Relaxed structures from a DFT study of In on P's site near the interface of pseudomorphic In0.5Ga0.5As on InP(001)

They can include metastable forms and reference structures, such as a clean host or a free molecule. Learned potentials proposed many of the starting structures, and made any amorphous part.

A periodic cell (As56Ga24In73P39), relaxed in HSE06:
192
Lattice="11.8138 0 0 0 11.8138 0 0 0 35.5036" pbc="T T T"
As 4.386 1.57 0.782
As 10.276 1.556 0.782
As 1.535 4.348 0.779
As 7.433 4.33 0.783
As 4.369 7.468 0.779
As 10.294 7.473 0.781
As 1.53 10.236 0.78
As 7.447 10.254 0.781
In 5.912 0.001 2.222
In 0.007 5.909 2.225
In 5.905 5.904 2.217
In 0.001 11.808 2.217
Ga 8.858 2.946 2.256
Ga 2.957 2.956 2.25
Ga 2.95 8.852 2.257
Ga 8.866 8.86 2.251
As 1.599 1.459 3.691
As 7.506 1.458 3.704
As 4.309 4.447 3.699
As 10.217 4.444 3.693
As 1.599 7.365 3.707
As 7.506 7.366 3.691
As 4.31 10.351 3.692
As 10.219 10.351 3.699
In 0.001 2.951 5.144
In 5.907 2.953 5.149
In 5.908 8.859 5.144
Ga 2.956 5.905 5.179
Ga 8.861 5.905 5.17
In 0 8.86 5.153
Ga 2.955 11.813 5.17
Ga 8.863 11.811 5.176
As 4.322 1.476 6.622
As 10.231 1.477 6.622
As 1.584 4.427 6.623
As 7.492 4.429 6.622
As 4.325 7.385 6.623
As 10.228 7.382 6.623
As 1.587 10.337 6.623
As 7.491 10.334 6.622
In 0.001 -0.001 8.096
In 5.907 -0.001 8.095
Ga 2.953 2.952 8.079
Ga 8.861 2.953 8.079
In 0 5.905 8.097
In 5.908 5.906 8.096
Ga 2.955 8.861 8.08
Ga 8.86 8.858 8.079
As 1.592 1.484 9.548
As 7.499 1.484 9.549
As 4.315 4.422 9.548
As 10.221 4.422 9.55
As 1.592 7.391 9.549
As 7.499 7.391 9.548
As 4.316 10.33 9.55
As 10.222 10.329 9.548
Ga 2.953 0.001 11.004
Ga 8.861 -0.001 11.005
In 0 2.952 11.022
In 5.906 2.953 11.023
Ga 2.954 5.907 11.005
Ga 8.859 5.907 11.005
In 0 8.86 11.024
In 5.908 8.86 11.022
As 4.32 1.463 12.476
As 10.23 1.46 12.476
As 1.584 4.444 12.474
As 7.49 4.447 12.476
As 4.324 7.369 12.474
As 10.226 7.368 12.474
As 1.584 10.355 12.474
As 7.492 10.352 12.476
Ga 2.951 2.954 13.914
Ga 8.86 2.954 13.908
Ga 2.955 8.864 13.906
Ga 8.86 8.86 13.914
In 0 0 13.974
In 5.905 -0.001 13.969
In 5.906 5.909 13.974
In 11.809 5.904 13.967
As 1.596 1.509 15.407
As 7.503 1.509 15.394
As 4.304 4.403 15.403
As 10.213 4.398 15.402
As 1.595 7.417 15.386
As 7.503 7.416 15.407
As 4.309 10.307 15.401
As 10.217 10.304 15.403
Ga 2.955 0.001 16.835
Ga 8.858 0.003 16.824
Ga 2.943 5.917 16.824
Ga 8.859 5.905 16.835
In 5.906 2.954 16.894
In 11.81 2.955 16.906
In 0.006 8.854 16.896
In 5.905 8.864 16.906
As 4.37 1.387 18.318
As 10.266 1.378 18.317
As 1.528 4.545 18.314
As 7.44 4.523 18.318
As 4.349 7.298 18.314
As 10.285 7.28 18.315
As 1.546 10.422 18.316
As 7.448 10.441 18.316
In 5.913 0.01 19.921
In 8.85 2.947 19.875
In 2.953 2.977 19.853
In 5.882 5.906 19.901
In 11.805 5.903 19.943
In 2.956 8.868 19.897
In 8.876 8.865 19.854
In 11.809 11.798 19.903
P 1.465 1.507 21.31
P 7.369 7.41 21.309
P 7.375 1.5 21.388
P 4.427 4.416 21.37
P 10.322 4.395 21.376
P 1.468 7.407 21.383
P 4.449 10.336 21.376
P 10.345 10.312 21.367
In 2.961 0.065 22.787
In 11.8 2.904 22.834
In 2.948 5.912 22.845
In 8.795 5.899 22.787
In 5.957 8.874 22.832
In 8.868 11.806 22.831
In 5.894 2.966 22.871
In -0.001 8.861 22.879
P 10.261 7.356 24.25
P 1.502 10.414 24.249
P 10.327 1.448 24.343
P 4.421 1.498 24.344
P 1.452 4.385 24.265
P 7.361 4.44 24.344
P 4.479 7.405 24.263
P 7.41 10.348 24.343
In 11.686 5.808 25.699
In 3.054 8.986 25.696
In 5.938 0.037 25.799
In 8.822 2.921 25.799
In 2.922 2.984 25.807
In 5.876 5.937 25.807
In 8.877 8.829 25.801
In 0.031 11.796 25.802
In 1.485 7.375 27.135
P 1.475 1.479 27.291
P 7.381 1.477 27.316
P 10.277 4.369 27.27
P 4.329 4.532 27.326
P 7.379 7.383 27.291
P 10.437 10.238 27.312
P 4.491 10.397 27.27
In 2.977 0.009 28.742
In 11.795 2.95 28.745
In 8.851 5.883 28.741
In 5.91 8.879 28.746
In 5.87 2.989 28.768
In 8.893 11.78 28.768
In 2.95 5.91 29.089
In 11.781 8.891 29.093
P 10.34 1.473 30.249
P 4.421 1.49 30.253
P 1.433 4.342 30.346
P 7.382 4.426 30.252
P 10.26 7.33 30.339
P 4.505 7.441 30.347
P 7.399 10.32 30.251
P 1.542 10.399 30.338
In 5.919 0.006 31.701
In 8.854 2.942 31.738
In 11.811 0.04 31.764
In 2.961 2.904 31.806
In 5.954 5.897 31.767
In 11.795 5.876 31.776
In 2.984 8.88 31.815
In 8.818 8.861 31.803
P 7.381 1.453 33.208
P 4.44 4.445 33.22
P 10.318 4.423 33.241
P 1.473 7.361 33.219
P 4.465 10.385 33.242
P 10.342 10.357 33.217
P 1.473 1.448 33.278
P 7.381 7.357 33.278
In 8.86 0 34.718
In 5.913 2.947 34.671
In 11.806 2.956 34.702
In 2.957 5.903 34.721
In 0 8.859 34.673
In 5.904 8.868 34.702
In 8.87 5.894 34.755
In 2.966 11.804 34.755

A periodic cell (As56Ga24In73P39, charge -1, net moment 1 μB), relaxed in HSE06:
192
Lattice="11.8138 0 0 0 11.8138 0 0 0 35.5036" pbc="T T T"
As 4.383 1.567 0.775
As 10.277 1.563 0.774
As 7.437 4.333 0.775
As 1.536 4.352 0.775
As 4.364 7.468 0.775
As 10.296 7.477 0.776
As 1.528 10.234 0.776
As 7.441 10.253 0.774
In 5.911 0.002 2.211
Ga 8.858 2.949 2.245
Ga 2.957 2.956 2.238
In 0.008 5.912 2.214
In 5.906 5.905 2.202
Ga 2.947 8.852 2.248
Ga 8.864 8.862 2.238
In 0 11.811 2.202
As 1.598 1.46 3.686
As 7.505 1.459 3.699
As 4.31 4.448 3.692
As 10.217 4.447 3.689
As 1.598 7.366 3.706
As 7.505 7.366 3.686
As 4.309 10.352 3.688
As 10.217 10.355 3.692
In 0.001 2.953 5.135
In 5.906 2.954 5.141
In 5.908 8.859 5.135
In 11.812 8.863 5.144
Ga 2.954 0 5.162
Ga 2.956 5.904 5.171
Ga 8.861 5.907 5.162
Ga 8.862 11.812 5.168
As 4.322 1.477 6.618
As 10.231 1.479 6.619
As 1.584 4.426 6.62
As 7.492 4.43 6.618
As 4.325 7.386 6.62
As 10.228 7.384 6.619
As 1.586 10.338 6.619
As 7.491 10.334 6.618
In 0.001 0 8.091
In 5.907 0 8.09
Ga 2.953 2.952 8.075
Ga 8.861 2.954 8.075
In 0 5.907 8.091
In 5.908 5.907 8.092
Ga 2.954 8.861 8.076
Ga 8.86 8.86 8.075
As 1.592 1.484 9.546
As 7.499 1.484 9.547
As 4.315 4.423 9.546
As 10.221 4.423 9.547
As 1.592 7.391 9.547
As 7.499 7.391 9.546
As 4.315 10.331 9.547
As 10.222 10.33 9.546
Ga 2.953 0.002 11.003
Ga 8.861 0 11.004
In 0 2.953 11.021
In 5.906 2.954 11.022
Ga 2.954 5.907 11.004
Ga 8.859 5.907 11.003
In 0 8.861 11.022
In 5.908 8.861 11.021
As 4.321 1.462 12.475
As 10.23 1.461 12.474
As 1.584 4.444 12.474
As 7.49 4.448 12.475
As 4.324 7.368 12.473
As 10.226 7.369 12.474
As 1.584 10.356 12.473
As 7.492 10.352 12.475
Ga 2.952 2.954 13.916
Ga 8.861 2.955 13.911
Ga 2.955 8.864 13.908
Ga 8.859 8.86 13.916
In 0 0.001 13.977
In 5.905 -0.001 13.972
In 5.907 5.909 13.977
In 11.81 5.904 13.97
As 1.597 1.51 15.408
As 7.503 1.51 15.394
As 4.306 4.402 15.403
As 10.215 4.397 15.402
As 1.595 7.417 15.386
As 7.503 7.416 15.408
As 4.31 10.306 15.402
As 10.217 10.304 15.403
Ga 2.955 -0.001 16.84
Ga 8.857 0.003 16.83
Ga 2.944 5.916 16.829
Ga 8.86 5.905 16.841
In 5.908 2.953 16.901
In 11.811 2.955 16.914
In 0.006 8.854 16.901
In 5.905 8.863 16.913
As 4.371 1.384 18.319
As 10.267 1.378 18.319
As 1.532 4.544 18.316
As 7.442 4.523 18.32
As 4.349 7.295 18.317
As 10.287 7.281 18.317
As 1.545 10.421 18.317
As 7.448 10.441 18.318
In 5.91 0.006 19.932
In 8.854 2.95 19.886
In 2.956 2.975 19.864
In 5.885 5.904 19.912
In 2.953 8.863 19.906
In 8.877 8.866 19.865
In 11.808 11.796 19.913
In 11.811 5.907 19.951
P 1.464 1.506 21.31
P 7.369 7.411 21.31
P 7.375 1.5 21.386
P 4.429 4.414 21.373
P 10.328 4.402 21.376
P 1.468 7.407 21.393
P 4.442 10.33 21.377
P 10.345 10.312 21.372
In 2.949 0.052 22.801
In 11.81 2.914 22.843
In 8.807 5.911 22.8
In 5.946 8.864 22.843
In 8.865 11.808 22.843
In 5.897 2.963 22.882
In 2.952 5.908 22.866
In 11.81 8.863 22.901
P 4.42 1.484 24.335
P 10.329 1.461 24.334
P 1.46 4.384 24.278
P 7.374 4.441 24.334
P 4.478 7.398 24.278
P 10.265 7.362 24.268
P 7.396 10.347 24.334
P 1.496 10.41 24.269
In 11.732 5.845 25.733
In 3.016 8.941 25.734
In 5.927 0.027 25.811
In 8.834 2.933 25.81
In 2.939 2.974 25.816
In 5.886 5.921 25.816
In 8.871 8.848 25.812
In 0.012 11.803 25.813
In 1.476 7.382 27.246
P 1.475 1.478 27.294
P 7.381 1.478 27.303
P 4.415 4.446 27.319
P 10.289 4.383 27.273
P 7.38 7.384 27.294
P 10.349 10.326 27.31
P 4.479 10.386 27.274
In 8.861 -0.001 28.773
In 5.902 2.958 28.773
In 11.805 2.962 28.756
In 8.865 5.897 28.755
In 5.899 8.87 28.757
In 2.964 11.81 28.755
In 2.986 5.875 28.96
In 11.765 8.909 28.956
P 4.423 1.483 30.258
P 10.337 1.484 30.256
P 1.467 4.353 30.329
P 7.39 4.425 30.257
P 4.496 7.407 30.329
P 10.266 7.372 30.324
P 7.39 10.326 30.257
P 1.501 10.396 30.323
In 5.909 0 31.703
In 8.862 2.953 31.739
In 11.806 5.895 31.722
In 0.002 0.042 31.752
In 2.953 2.908 31.793
In 5.953 5.906 31.755
In 2.968 8.87 31.76
In 8.818 8.858 31.791
P 7.379 1.455 33.208
P 4.442 4.445 33.216
P 10.335 4.443 33.227
P 1.472 7.362 33.207
P 4.447 10.368 33.228
P 10.338 10.362 33.215
P 1.471 1.451 33.281
P 7.38 7.359 33.281
In 8.858 0.002 34.708
In 5.911 2.949 34.661
In 11.808 2.966 34.686
In 2.955 5.905 34.7
In 8.876 5.899 34.738
In 0 8.86 34.652
In 5.894 8.866 34.686
In 2.962 11.798 34.738

A periodic cell (As56Ga24In73P39, charge -2), relaxed in HSE06:
192
Lattice="11.8138 0 0 0 11.8138 0 0 0 35.5036" pbc="T T T"
As 4.381 1.565 0.773
As 10.276 1.571 0.773
As 7.441 4.335 0.773
As 1.538 4.358 0.776
As 4.358 7.468 0.777
As 10.299 7.481 0.777
As 1.524 10.231 0.777
As 7.436 10.254 0.772
In 5.91 0.004 2.205
In 11.812 0.001 2.192
Ga 2.956 2.957 2.231
Ga 8.857 2.951 2.242
In 0.008 5.916 2.209
In 5.906 5.906 2.192
Ga 2.944 8.852 2.245
Ga 8.862 8.864 2.231
As 1.597 1.46 3.685
As 7.504 1.46 3.7
As 4.311 4.45 3.691
As 10.218 4.45 3.69
As 1.597 7.367 3.711
As 7.504 7.367 3.685
As 4.308 10.354 3.69
As 10.216 10.358 3.691
In 0.001 2.954 5.131
In 5.905 2.956 5.137
In 5.907 8.86 5.131
In 11.81 8.866 5.139
Ga 2.953 0.001 5.16
Ga 8.862 0 5.166
Ga 2.957 5.904 5.169
Ga 8.86 5.908 5.16
As 4.321 1.479 6.619
As 10.231 1.48 6.62
As 1.584 4.426 6.621
As 7.492 4.43 6.619
As 4.325 7.387 6.621
As 10.227 7.386 6.62
As 1.585 10.338 6.621
As 7.491 10.334 6.619
In 0 0.002 8.091
In 5.907 0 8.088
Ga 2.953 2.953 8.075
Ga 8.861 2.955 8.075
In 0 5.907 8.089
In 5.908 5.907 8.091
Ga 2.954 8.862 8.075
Ga 8.859 8.86 8.075
As 1.592 1.484 9.548
As 7.499 1.484 9.548
As 4.315 4.423 9.548
As 10.222 4.424 9.548
As 1.592 7.391 9.548
As 7.499 7.391 9.548
As 4.316 10.331 9.548
As 10.222 10.33 9.548
Ga 2.953 0.001 11.005
Ga 8.861 0 11.006
In 0 2.953 11.023
In 5.907 2.954 11.025
Ga 2.954 5.907 11.006
Ga 8.86 5.908 11.005
In 0 8.861 11.024
In 5.908 8.861 11.023
As 4.321 1.461 12.477
As 10.231 1.46 12.476
As 1.585 4.444 12.476
As 7.491 4.448 12.476
As 4.325 7.368 12.475
As 10.227 7.368 12.476
As 1.584 10.356 12.475
As 7.492 10.352 12.476
Ga 2.952 2.953 13.92
Ga 8.861 2.955 13.915
Ga 2.956 8.863 13.912
Ga 8.859 8.86 13.921
In 0.001 0.001 13.982
In 5.907 5.908 13.982
In 11.81 5.903 13.975
In 5.905 11.812 13.977
As 1.597 1.509 15.411
As 7.504 1.51 15.396
As 4.308 4.399 15.405
As 10.216 4.396 15.405
As 1.596 7.416 15.388
As 7.504 7.416 15.411
As 4.31 10.303 15.404
As 10.217 10.303 15.405
Ga 8.857 0.003 16.837
Ga 2.945 5.914 16.834
Ga 8.862 5.904 16.848
Ga 2.955 11.811 16.848
In 5.909 2.951 16.91
In 11.812 2.955 16.923
In 0.006 8.853 16.907
In 5.904 8.861 16.923
As 4.372 1.381 18.322
As 10.267 1.377 18.322
As 1.535 4.544 18.32
As 7.445 4.522 18.322
As 4.349 7.291 18.32
As 10.289 7.28 18.32
As 1.545 10.418 18.32
As 7.449 10.441 18.321
In 5.908 0.002 19.944
In 2.958 2.972 19.876
In 8.857 2.951 19.898
In 5.887 5.901 19.923
In 2.949 8.857 19.917
In 8.878 8.866 19.876
In 11.807 11.793 19.923
In 0.003 5.91 19.962
P 1.467 1.5 21.31
P 7.374 7.408 21.31
P 7.377 1.498 21.386
P 4.434 4.409 21.376
P 10.336 4.404 21.378
P 1.47 7.404 21.404
P 4.44 10.321 21.379
P 10.346 10.31 21.377
In 2.941 0.038 22.815
In 8.82 5.917 22.813
In 0.007 2.916 22.852
In 5.902 2.957 22.896
In 2.958 5.901 22.886
In 5.942 8.852 22.854
In 11.809 8.863 22.924
In 8.865 11.808 22.859
P 4.423 1.468 24.329
P 10.332 1.47 24.33
P 1.468 4.376 24.287
P 7.389 4.438 24.329
P 4.484 7.388 24.288
P 10.27 7.363 24.285
P 7.387 10.343 24.33
P 1.494 10.404 24.287
In 5.92 0.014 25.827
In 8.845 2.939 25.826
In 2.955 2.963 25.826
In 5.897 5.904 25.826
In 11.773 5.869 25.766
In 2.989 8.898 25.77
In 8.87 8.862 25.826
In 11.811 11.804 25.827
P 1.475 1.477 27.299
P 7.381 1.476 27.295
P 4.49 4.371 27.308
P 10.301 4.394 27.282
In 1.471 7.382 27.325
P 7.381 7.384 27.299
P 4.467 10.374 27.283
P 10.279 10.396 27.309
In 8.834 0.026 28.787
In 5.932 2.928 28.786
In 0.003 2.973 28.771
In 3.014 5.845 28.824
In 8.879 5.911 28.772
In 5.888 8.858 28.772
In 11.751 8.922 28.825
In 2.95 11.796 28.772
P 4.421 1.477 30.267
P 10.335 1.493 30.266
P 1.502 4.363 30.314
P 7.396 4.427 30.265
P 4.485 7.371 30.313
P 10.271 7.413 30.315
P 7.38 10.327 30.267
P 1.46 10.391 30.314
In 0.007 0.045 31.749
In 8.869 2.963 31.744
In 0.002 5.91 31.672
In 5.95 5.915 31.748
In 2.953 8.861 31.71
In 5.899 11.807 31.707
In 2.942 2.908 31.787
In 8.814 8.85 31.788
P 7.378 1.456 33.21
P 4.443 4.443 33.216
P 10.351 4.462 33.218
P 1.471 7.364 33.197
P 4.428 10.353 33.22
P 10.333 10.367 33.217
P 1.467 1.454 33.294
P 7.374 7.359 33.294
In 0 8.861 34.636
In 8.857 0.004 34.703
In 5.91 2.951 34.655
In 11.808 2.978 34.678
In 2.953 5.908 34.683
In 8.883 5.902 34.728
In 5.884 8.867 34.678
In 2.958 11.793 34.728

A periodic cell (As112Ga48In145P79, charge +2), relaxed in HSE06:
384
Lattice="11.8138 11.8138 0 -11.8138 11.8138 0 0 0 35.5036" pbc="T T T"
As -1.541 1.563 0.76
As 1.531 4.333 0.761
As -7.45 7.472 0.763
As -1.542 7.471 0.761
As 4.373 7.474 0.761
As -4.374 10.245 0.754
As 1.533 10.247 0.761
As 7.439 10.245 0.758
As -7.442 13.381 0.754
As -1.538 13.38 0.754
As 4.37 13.38 0.758
As 7.436 16.147 0.76
As -4.375 16.151 0.755
As 1.53 16.15 0.758
As -1.536 19.285 0.758
As 1.533 22.055 0.761
In -0.002 5.906 2.2
Ga -2.959 8.861 2.247
Ga 2.95 8.858 2.249
Ga 8.857 8.857 2.244
In -5.907 11.814 2.196
In -0.004 11.816 2.199
In 5.904 11.812 2.198
In 11.812 11.811 2.197
Ga -8.86 14.763 2.248
Ga -2.957 14.764 2.244
Ga 2.949 14.765 2.244
Ga 8.857 14.765 2.247
In -5.906 17.718 2.199
In -0.005 17.717 2.199
In 5.904 17.72 2.197
Ga 2.951 20.673 2.25
As -1.6 4.451 3.682
As 4.308 4.451 3.682
As -4.313 7.36 3.682
As 1.595 7.36 3.684
As -7.505 10.36 3.682
As -1.6 10.359 3.682
As 4.307 10.358 3.682
As 10.213 10.357 3.68
As -10.218 13.266 3.682
As -4.312 13.267 3.682
As 1.595 13.267 3.683
As 7.502 13.266 3.683
As -1.602 16.264 3.682
As 4.306 16.265 3.68
As -4.311 19.173 3.683
As 1.594 19.172 3.683
In -0.001 2.953 5.131
In -5.909 8.861 5.132
In -0.002 8.861 5.132
In 5.905 8.86 5.132
In -5.908 14.767 5.132
In -0.003 14.767 5.132
In 5.904 14.767 5.131
In -0.003 20.673 5.131
Ga -2.955 5.907 5.172
Ga 2.953 5.905 5.173
Ga -8.861 11.813 5.173
Ga -2.955 11.813 5.173
Ga 2.951 11.813 5.173
Ga 8.858 11.812 5.172
Ga -2.955 17.719 5.173
Ga 2.951 17.719 5.172
As -4.324 4.422 6.614
As 1.583 4.422 6.615
As -1.586 7.391 6.615
As 4.321 7.39 6.615
As -10.231 10.329 6.614
As -4.324 10.329 6.615
As 1.583 10.329 6.616
As 7.49 10.329 6.616
As -7.492 13.298 6.615
As -1.586 13.297 6.616
As 4.321 13.297 6.615
As 10.228 13.297 6.614
As -4.324 16.236 6.616
As 1.582 16.236 6.615
As -1.586 19.204 6.616
As 4.321 19.204 6.614
In -0.001 0 8.084
Ga -2.954 2.953 8.084
Ga 2.953 2.954 8.084
In -5.908 5.907 8.084
In -0.001 5.907 8.084
In 5.906 5.907 8.085
Ga -8.861 8.86 8.084
Ga -2.954 8.861 8.084
Ga 2.952 8.86 8.085
Ga 8.859 8.86 8.085
In -5.907 11.814 8.084
In -0.001 11.814 8.085
In 5.906 11.814 8.085
Ga -2.954 14.767 8.085
Ga 2.952 14.767 8.085
In -0.001 17.721 8.085
As -1.592 4.43 9.548
As 4.314 4.43 9.549
As -4.315 7.384 9.548
As 1.591 7.384 9.549
As -7.499 10.337 9.548
As -1.592 10.337 9.549
As 4.314 10.337 9.549
As 10.222 10.337 9.549
As -10.222 13.291 9.548
As -4.316 13.291 9.549
As 1.591 13.291 9.55
As 7.498 13.291 9.549
As -1.593 16.244 9.549
As 4.314 16.244 9.549
As -4.316 19.198 9.55
As 1.591 19.198 9.549
In 0.001 2.955 11.015
Ga -2.953 5.908 11.015
Ga 2.953 5.908 11.016
In -5.906 8.862 11.015
In 0 8.861 11.016
In 5.907 8.861 11.017
Ga -8.859 11.815 11.014
Ga -2.953 11.815 11.015
Ga 2.953 11.815 11.016
Ga 8.861 11.815 11.016
In -5.907 14.768 11.015
In -0.001 14.768 11.016
In 5.907 14.769 11.017
Ga -2.954 17.721 11.016
Ga 2.953 17.722 11.016
In 0 20.675 11.017
As -4.322 4.44 12.483
As 1.585 4.439 12.483
As -1.584 7.377 12.483
As 4.322 7.377 12.483
As -10.228 10.347 12.482
As -4.322 10.346 12.482
As 1.584 10.346 12.483
As 7.491 10.346 12.484
As -7.49 13.284 12.482
As -1.585 13.283 12.483
As 4.322 13.284 12.483
As 10.231 13.284 12.483
As -4.323 16.252 12.483
As 1.584 16.253 12.483
As -1.585 19.19 12.483
As 4.324 19.192 12.482
Ga -2.951 2.956 13.927
Ga 2.955 2.956 13.927
Ga -8.857 8.865 13.926
Ga -2.952 8.863 13.927
Ga 2.954 8.862 13.928
Ga 8.861 8.861 13.928
Ga -2.954 14.767 13.928
Ga 2.953 14.769 13.928
In 0.003 0.003 13.969
In -5.905 5.91 13.969
In 0.001 5.909 13.969
In 5.907 5.908 13.969
In -5.905 11.816 13.969
In 0 11.815 13.969
In 5.907 11.815 13.97
In -0.002 17.721 13.97
As -1.595 4.41 15.416
As 4.311 4.408 15.417
As -4.308 7.41 15.416
As 1.599 7.408 15.417
As -7.501 10.319 15.417
As -1.597 10.316 15.418
As 4.31 10.315 15.417
As 10.219 10.316 15.414
As -10.213 13.316 15.416
As -4.309 13.314 15.418
As 1.596 13.315 15.416
As 7.506 13.316 15.414
As -1.599 16.219 15.417
As 4.31 16.225 15.414
As -4.308 19.22 15.416
As 1.6 19.224 15.41
Ga 8.864 11.817 16.849
Ga 2.953 17.726 16.848
In 0.004 2.957 16.902
Ga -2.952 5.911 16.853
Ga 2.955 5.91 16.854
In -5.903 8.866 16.905
In 0.002 8.863 16.903
In 5.909 8.861 16.902
Ga -8.856 11.819 16.856
Ga -2.953 11.815 16.857
Ga 2.954 11.817 16.853
In -5.905 14.769 16.905
In -0.002 14.766 16.905
In 5.909 14.772 16.898
Ga -2.954 17.72 16.855
In 0.006 20.677 16.899
As -4.371 4.527 18.337
As 1.539 4.524 18.341
As -1.534 7.297 18.341
As 4.375 7.293 18.341
As -10.273 10.431 18.337
As -4.368 10.432 18.347
As 1.535 10.432 18.341
As 7.447 10.431 18.333
As -7.439 13.205 18.347
As -1.536 13.198 18.346
As 4.374 13.204 18.334
As 10.283 13.202 18.336
As -4.373 16.335 18.346
As 1.532 16.343 18.331
As -1.525 19.103 18.331
As 4.37 19.114 18.334
In -2.952 2.955 19.882
In 2.958 2.963 19.896
In -5.912 5.912 19.926
In 0 5.909 19.933
In 5.905 5.908 19.942
In -8.86 8.863 19.892
In -2.947 8.865 19.896
In 2.962 8.868 19.884
In -11.808 11.816 19.929
In -5.905 11.817 19.943
In 0 11.812 19.942
In 5.915 11.823 19.924
In -2.953 14.768 19.896
In 2.955 14.78 19.874
In 0.002 17.722 19.939
In -2.938 20.677 19.872
P 1.478 1.498 21.392
P -1.47 4.412 21.391
P -4.446 7.414 21.387
P 1.475 7.41 21.39
P 7.401 7.402 21.375
P -7.378 10.319 21.398
P -1.461 10.31 21.415
P 4.446 10.325 21.384
P -4.435 13.313 21.405
P 1.468 13.33 21.379
P 7.382 13.317 21.388
P -7.385 16.235 21.416
P -1.469 16.223 21.397
P 4.431 16.233 21.383
P 1.472 19.22 21.393
P -1.459 22.126 21.382
In -2.977 5.9 22.82
In 5.951 8.879 22.842
In -8.864 11.811 22.848
In 2.971 11.849 22.809
In 8.875 11.813 22.82
In -2.944 17.725 22.844
In 2.951 17.724 22.842
In -0.007 2.944 22.867
In 2.946 5.933 22.856
In -5.915 8.859 22.884
In 0.024 8.853 22.893
In -2.951 11.813 22.85
In -5.908 14.771 22.888
In 0.005 14.773 22.883
In 5.902 14.779 22.858
In 0.004 20.674 22.88
P -4.435 4.438 24.335
P -1.493 7.362 24.34
P 4.465 7.408 24.318
P -10.332 10.342 24.345
P -4.429 10.345 24.346
P 1.517 10.368 24.327
P 7.411 10.354 24.33
P -7.393 13.288 24.347
P -1.477 13.282 24.346
P 4.432 13.3 24.331
P 10.334 13.277 24.336
P -4.42 16.254 24.345
P 1.483 16.255 24.344
P -1.476 19.192 24.343
P 4.42 19.191 24.345
P 1.46 4.449 24.358
In 2.912 2.925 25.802
In -0.262 5.675 25.815
In 5.945 5.952 25.794
In -2.992 8.823 25.8
In 3.206 9.092 25.775
In -5.924 11.802 25.812
In 0.047 11.844 25.796
In 5.977 11.882 25.775
In 8.792 14.701 25.779
In -2.937 14.781 25.811
In 2.965 14.782 25.805
In 0.006 17.726 25.815
In 5.89 17.71 25.809
In -2.936 20.687 25.805
In 2.947 20.669 25.816
In -0.01 23.613 25.809
In 1.478 7.418 27.058
P -1.489 10.349 27.242
P -7.365 16.233 27.242
P -4.457 7.378 27.297
P -7.389 10.332 27.297
P 4.57 10.471 27.335
P -10.343 13.269 27.297
P -4.432 13.291 27.268
P 1.481 13.313 27.294
P 7.382 13.291 27.327
P -1.469 16.249 27.295
P 4.428 16.245 27.302
P -4.405 19.203 27.294
P 1.475 19.197 27.298
P -1.473 22.15 27.302
P -1.619 4.29 27.359
In -0.025 2.885 28.766
In -3.031 5.878 28.77
In -5.928 8.857 28.777
In 5.967 8.883 28.755
In -8.864 11.796 28.777
In -2.983 11.84 28.78
In 8.865 11.804 28.779
In 2.973 11.864 28.752
In -5.88 14.74 28.78
In 0.003 14.783 28.774
In 5.892 14.768 28.779
In -2.935 17.724 28.775
In 2.949 17.723 28.773
In 0.003 20.67 28.772
In 3.246 5.598 29.085
In -0.326 9.129 29.084
P -4.43 10.326 30.241
P -7.394 13.297 30.241
P -1.479 13.298 30.238
P -4.423 16.24 30.239
P 1.431 4.38 30.28
P -1.544 7.332 30.294
P 4.452 7.436 30.263
P 1.519 10.343 30.253
P 7.403 10.33 30.272
P 4.42 13.306 30.27
P 10.324 13.276 30.277
P 1.482 16.24 30.252
P 7.359 16.225 30.278
P -1.477 19.205 30.252
P 4.417 19.202 30.253
P 1.48 22.137 30.253
In -5.91 11.813 31.712
In -0.011 11.846 31.738
In 5.908 11.815 31.712
In -2.954 14.766 31.748
In -5.867 17.71 31.743
In 0.003 17.723 31.711
In 5.879 17.718 31.722
In -0.002 23.604 31.72
In 0.002 5.909 31.767
In 2.94 8.849 31.796
In -3.014 8.869 31.797
In -8.852 14.717 31.792
In 2.949 14.781 31.754
In 8.849 14.757 31.754
In -2.936 20.672 31.755
In 2.948 20.669 31.75
P -1.482 4.441 33.21
P 4.432 4.452 33.197
P -4.462 7.347 33.224
P 1.468 7.359 33.232
P -7.381 10.357 33.197
P -1.473 10.353 33.196
P 4.435 10.358 33.202
P 10.344 10.351 33.217
P -10.357 13.25 33.22
P -4.437 13.269 33.194
P 1.477 13.274 33.211
P 7.372 13.264 33.21
P -1.472 16.264 33.195
P 4.425 16.265 33.218
P -4.426 19.186 33.215
P 1.469 19.174 33.205
In -0.007 2.949 34.673
In -2.959 5.901 34.72
In 2.961 5.895 34.73
In -5.924 8.866 34.673
In -0.013 8.868 34.682
In 5.903 8.861 34.669
In -8.856 11.802 34.719
In -2.96 11.817 34.709
In 2.953 11.811 34.716
In 8.858 11.81 34.711
In -5.905 14.762 34.662
In -0.009 14.771 34.664
In 5.902 14.765 34.663
In -2.947 17.711 34.714
In 2.944 17.723 34.715
In 0.003 20.666 34.667
